Calculations on SnGeSeTe [R3m] (-1% biaxial strain in the (11-20) plane) with PBE (remark: doubtful: the gap is so narrow that the bands may be inverted) yield a hole mass (harmonic mean over directions) of 0.144 m_e.
Calculations on L21 FeCo2Si (+1% biaxial strain in the (001) plane) with MACE-MPA-0 (machine-learned potential) yield an energy relative to the unstrained cell of 1.196 meV/atom and a mean in-plane stress, positive in tension of 1.812 GPa.
With PBE, we obtain for Sc3CuS3Te2 [P-62m] a calculated band gap of 0.93 eV.
Calculations on MoSi2-type Au2Al (-1% uniaxial strain along [001]) with PBEsol yield a lattice constant a of 3.339 Å, a lattice constant c of 8.676 Å, a density of 14.46 g/cm³, a mean distance to the nearest neighbour of 2.728 Å, a shortest distance from Al to its first shell of neighbours of 2.728 Å and a longest distance from Al to its first shell of neighbours of 3.339 Å.
With LDA, we obtain for WSnTe4 [P3m1] a density of states within about 0.2 eV of the Fermi level of 0.714 states/eV per atom.
Calculations on a two-dimensional crystal of Cu2Ga2SeSTe2 with PBEsol yield a density of states within about 0.2 eV of the Fermi level of 0.228 states/eV per atom.
With PBEsol, we obtain for Ga7AlP3As5 [Pm] (+2% biaxial strain in the (001) plane) an electron effective mass of 0.06 m_e.
Calculations on WPb2 [P6222] (+1% biaxial strain in the (0001) plane) with PBEsol yield a strain normal to the (0001) plane of -0.816 %.
Calculations on GaAlPSb [Pmm2] (+2% biaxial strain in the (010) plane) with PET-OMat-S+D3(BJ) (machine-learned potential) yield a volume of 25.0 Å³/atom.
Calculations on MoRu [P4/mmm] with PW91 (remark: without LO-TO splitting) yield a highest zone-center phonon of 199 cm-1.
Calculations on TiVO4 [I-4m2] (started as F222) with SCAN (remark: doubtful: it includes the strain energy of another functional's geometry) yield an energy relative to the I-4m2 structure of -0.03 meV/atom.
Calculations on rutile SnO2 [P42/mnm] (+1% biaxial strain in the (001) plane) with PBE+D3(BJ) (remark: without LO-TO splitting) yield a highest zone-center phonon of 689 cm-1. In experiments on unstrained SnO2 (rutile, P42/mnm), the highest zone-centre phonon is 777 cm⁻¹ (single crystal, B2g mode).
With r²SCAN, we obtain for Y4MgZnS8 [F-43m] (+1.5% uniaxial strain along [111], other dimensions held) an energy relative to the unstrained cell of 1.824 meV/atom and a uniaxial stress, positive in tension of 1.684 GPa.
With GFN1-xTB (tight binding), we obtain for a two-dimensional crystal of WMoS4 (+3.2% uniaxial strain along a shortest lattice vector, other dimensions held) an energy relative to the unstrained cell of 9.054 meV/atom and a uniaxial stress, positive in tension of 2.871 N/m.
Calculations on cubic BaTiO3 [Pm-3m] with AM05 yield an electron effective mass of 0.55 m_e. In experiments on BaTiO3 (P4mm), the electron mass is 6.5 m_e.
With LDA, we obtain for ZnCNi3 [Pm-3m] (+2% biaxial strain in the (001) plane) a volume of 10.3 Å³/atom.